DFT results

A (010) slab of AgIn5 intermetallic (approximately 13 Å thick, with Pb on the outermost In sites) was studied in DFT-PBEsol, where its work function Φ equals 3.72 eV.